Calculated properties

In2AlN3 [P3m1]
functional: PET-OMat-S (machine-learned potential)
volume: 14.2 Å³ per atom